{"compound": "GaHfSc2", "space_group": "P4/mmm, no. 123", "method": "r2SCAN", "D(E) averaged from about 0.2 eV below to about 0.2 eV above E_F [states/eV per atom]": 0.877}
{"compound": "Hf5Cr3Zn4N4", "space_group": "Cm", "method": "r2SCAN", "D(E) averaged from about 0.4 eV below to about 0.4 eV above E_F [states/eV per atom]": 0.420, "DOS spin polarization near E_F [%]": 8.39, "max. atomic spin moment m_s [Bohr magnetons]": 2.695}
{"compound": "AlGaSSe2(010) surface", "space_group": "Cc, no. 9", "system": "17.2 Å thick layer", "method": "r2SCAN", "electron affinity χ [eV]": 3.73}
{"compound": "stannite-type ZnCu2SiTe4", "system": "Br_Te, substituted fraction x = 1/16", "method": "PBEsol", "remark": "doubtful: the moment doesn't fit the electron count, so bands are partly filled on this k-mesh", "M_tot per cell [Bohr magnetons]": 0.851, "max. atomic spin moment m_s [Bohr magnetons]": 0.210}
{"compound": "SnGe2(001) surface", "space_group": "Imma, no. 74", "system": "H-terminated 12.0 Å slab", "method": "PBEsol", "electron affinity χ [eV]": 4.03}
{"compound": "Cu5NiPt4", "space_group": "C2/m, no. 12", "method": "SevenNet-l3i5 (machine-learned potential)", "formation energy per atom [eV per atom]": -0.14}
{"compound": "BaVS3", "system": "(110) film, about 11 Å thick, with Se for the outermost S", "method": "SOGGA", "net magnetic moment μ [μB/atom]": 0.09}
{"compound": "Sr2CuO3", "space_group": "Immm", "system": "Re substituting for Sr, 1 in 10", "method": "r2SCAN", "D(E) averaged from about 0.4 eV below to about 0.4 eV above E_F [states/eV per atom]": 0.175}
{"compound": "Au5MgSr", "space_group": "I-4m2, no. 119", "system": "Pb_Mg, substituted fraction x = 1/4", "method": "r2SCAN+rVV10", "D(E) averaged from about 0.4 eV below to about 0.4 eV above E_F [states/eV per atom]": 0.312}
{"compound": "VMoReSe5Te", "space_group": "Cm, no. 8", "method": "rev-vdW-DF2", "formation energy per atom [eV per atom]": -0.52}
{"compound": "CuWTi2", "space_group": "P4/mmm, no. 123", "method": "WC", "remark": "doubtful: it includes the strain energy of another functional's geometry", "formation energy per atom [eV per atom]": -0.09}
{"compound": "Tl2CoGeO6", "space_group": "R3, no. 146", "system": "Pb_Ge, substituted fraction x = 1/4", "method": "r2SCAN", "substitution energy E_sub [eV]": 2.84}
{"compound": "PdLaGeN", "space_group": "P4/nmm, no. 129", "system": "C_N, substituted fraction x = 1/8", "method": "r2SCAN", "D(E) averaged from about 0.4 eV below to about 0.4 eV above E_F [states/eV per atom]": 0.363}
{"compound": "Y4SiAsS2", "space_group": "P2/m, no. 10", "method": "r2SCAN", "cell parameter a [angstrom]": 6.973, "length of lattice vector b [angstrom]": 4.038, "unit-cell parameter c [angstrom]": 7.006}
{"compound": "PtY2Te(11-20) surface", "space_group": "R-3m, no. 166", "system": "8.2 Å thick layer", "method": "rMS-RPBEl", "D(E) averaged from about 0.2 eV below to about 0.2 eV above E_F [states/eV per atom]": 0.514}
{"compound": "Nb3TaCu2Sb6", "space_group": "Fmm2, no. 42", "method": "r2SCAN", "mass per unit volume [g/cm³]": 9.209, "average nearest-neighbor distance [angstrom]": 2.791, "cell parameter a [angstrom]": 7.516, "length of lattice vector b [angstrom]": 7.538, "unit-cell parameter c [angstrom]": 16.77, "Nb–neighbour distance averaged over the 9 closest atoms [angstrom]": 2.881}
{"compound": "eta2-AlCu", "space_group": "C2/m", "system": "Cd substituting for Al (next to 5 Al and 6 Cu), 1 in 15", "method": "PBEsol", "D(E) averaged from about 0.4 eV below to about 0.4 eV above E_F [states/eV per atom]": 0.200}
{"compound": "CsGeBiBr6(11-20) surface", "space_group": "P312, no. 149", "system": "14.5 Å thick layer", "method": "WC", "electron affinity χ [eV]": 3.68}
{"compound": "Pd6SiSb2", "space_group": "P-62m", "system": "(10-10) surface, 18.1 Å film", "method": "LDA", "D(E) averaged from about 0.2 eV below to about 0.2 eV above E_F [states/eV per atom]": 0.334}
{"compound": "Ta3Mo", "space_group": "P21/m", "system": "(010) surface, 4.6 Å film", "method": "PBEsol", "workfunction [eV]": 4.66}
{"compound": "W3GaAl3Ge2", "space_group": "C2", "system": "(001) surface, 6.7 Å film", "method": "r2SCAN+SOC", "remark": "doubtful: it includes the strain energy of another functional's geometry", "specific surface energy [J/m²]": 2.13}
{"compound": "In2BiTe", "space_group": "Cmcm", "system": "(001) surface, 12.4 Å film", "method": "HSE06", "calculated minimum direct energy gap [eV]": 0.350}
{"compound": "In2MgP2(10-10) surface", "space_group": "P63/mmc, no. 194", "system": "6.8 Å thick layer", "method": "r2SCAN", "specific surface energy [J/m²]": 1.19}
{"compound": "ScGaSi2O7", "space_group": "C2", "method": "PBEsol", "formation energy per atom [eV per atom]": -2.84}
{"compound": "MnFe2Pt2Ni5", "space_group": "P4/mmm", "system": "Cu substituting for Ni (next to 4 Fe, 4 Ni and 4 Pt), 10% Cu", "method": "PBEsol", "cell parameter a [angstrom]": 2.609, "unit-cell parameter c [angstrom]": 17.48, "average nearest-neighbor distance at the 12-coordinate dopant site [angstrom]": 2.581, "relative change in volume per atom [%]": 0.430}
{"compound": "Zn3MgC4N8", "space_group": "R-3m, no. 166", "method": "HSE06", "calculated energy band gap [eV]": 3.40}
{"compound": "InSb5Te9", "space_group": "Cm, no. 8", "system": "two-dimensional structure, thickness 1 layer", "method": "HISS", "calculated minimum direct energy gap [eV]": 1.150}
{"compound": "Ti3MgO6", "space_group": "R-3, no. 148", "method": "r2SCAN", "cell volume per atom [Å³/atom]": 10.7}
{"compound": "SnPb5S3Se3", "space_group": "P3m1, no. 156", "system": "Sb_S (site 1 of 3), substituted fraction x = 1/9", "method": "rev-vdW-DF2", "remark": "doubtful", "M_tot per cell [Bohr magnetons]": 0.001, "max. atomic spin moment m_s [Bohr magnetons]": 0.000}
{"compound": "GaFe5(100) surface", "space_group": "Cmmm, no. 65", "system": "3.9 Å thick layer", "method": "HSE12", "net magnetic moment μ [μB/atom]": 2.53}
{"compound": "Mn2GdSi2(100) surface", "space_group": "I4/mmm, no. 139", "system": "7.7 Å thick layer", "method": "PBEsol", "net magnetic moment μ [μB/atom]": 2.20}
{"compound": "ScAgCuIn", "space_group": "F-43m", "system": "(110) surface, 11.5 Å film", "method": "HSE12", "calculated energy band gap [eV]": 0.00}